DFT results

GGA-PBE gives PbCl2 (Fm-3m, cubic) a Poisson's ratio (Voigt–Reuss–Hill average) of 0.365, a polycrystalline longitudinal sound velocity of 3.155 km s⁻¹, a vt (polycrystal) of 1.455 km s⁻¹ and a ΘD (elastic) of 158.3 K. As measured, PbCl2 (orthorhombic, Pnma) has a Poisson's ratio of 0.342 (single crystal, 298 K, isotropic Hill average from single-crystal elastic constants, Brillouin scattering), a longitudinal speed of sound of 2.698 km/s (298 K, isotropic Hill average from single-crystal constants, Brillouin scattering elastic constants), a transverse speed of sound of 1.323 km/s (single crystal, 298 K, isotropic Hill average from single-crystal elastic constants, Brillouin scattering) and a Debye temperature of 148.7 K (single crystal, 298 K, from elastic constants, isotropic Hill average from single-crystal elastic constants, Brillouin scattering).